{"compound": "reaction NiCp(NO)* → Ni(Cp)* + NO* on Si-terminated NiSi2(111)", "method": "rev-vdW-DF2", "breaking Ni-N bond distance at the TS [Å]": 2.25, "magnitude of the imaginary vibrational wavenumber at the saddle point, slab kept rigid [cm^-1]": 122, "net adsorbate charge at the transition state from Bader analysis [e]": -1.29, "ZPVE correction to the forward barrier height [eV]": -0.04}